DD-PBE0 on HSE06 geometries predicts that the lanthanum-copper pair (La_{Hf}–Cuᵢ) in m-HfO₂ (charge +1, spin 1/2, about C1 symmetry, nucleus: O with 1 Cu at 1.91 Å, 2 Hf at 2.06 to 2.17 Å and 1 La at 2.34 Å, 1.91 Å from the atom with the most spin) has an isotropic ¹⁷O hyperfine coupling a of -38.7 MHz, an axial ¹⁷O hyperfine coupling b (A∥ = a + 2b) of -16.1 MHz, a quadrupole coupling eQVzz/h of ¹⁷O of -4.15 MHz and a net spin on the atom (in its Voronoi cell) of 0.089 electrons. PBEsol on HSE06 geometries gives a chromium atom occupying a zirconium lattice site (Cr_{Zr}) in monoclinic ZrO₂ (charge -2, spin 2, about C1 symmetry, nucleus: O with 2 Zr at 1.96 to 1.97 Å, 2.66 Å from the atom with the most spin) an isotropic ¹⁷O hyperfine coupling a of -4.83 MHz, an axial ¹⁷O hyperfine coupling b (A∥ = a + 2b) of -0.87 MHz, a quadrupole coupling eQVzz/h of ¹⁷O of 0.87 MHz and a net spin on the atom (in its Voronoi cell) of 0.027 electrons. HSE06 gives a silver atom occupying an aluminum lattice site (Ag_{Al}) in sapphire (Al₂O₃) (charge +1, spin 1/2, about C1 symmetry, nucleus: O with 4 Al at 1.84 to 2.01 Å, 4.22 Å from the atom with the most spin) an isotropic ¹⁷O hyperfine coupling a of -5.82 MHz, an axial ¹⁷O hyperfine coupling b (A∥ = a + 2b) of -3.18 MHz, a quadrupole coupling eQVzz/h of ¹⁷O of 2.17 MHz, a field-gradient asymmetry η of 0.76, a net spin on the atom (in its Voronoi cell) of 0.017 electrons and a net s spin on the atom (in its PAW sphere) of 0.001 electrons.